Calculated properties

When TaVCo2 [P4/mmm] is calculated with PET-OMat-S (machine-learned potential), the heat of formation is -0.14 eV per atom.

We ran DFT-PBE on RuCo2NiSi8 [R3m] (-2% [1-100] uniaxial strain) and found that its DOS within ~0.4 eV of EF is 0.324 states/eV per atom, its elastic strain energy is 2.305 meV per atom and its σ_uniaxial (tensile > 0) is -2.793 GPa.